Computed values

Within PBEsol+D3, H2TeNF5 (P2_1, No. 4) (at p = 1.5 GPa) is found to have a hole effective mass (harmonic mean over directions) of 4.117 m₀.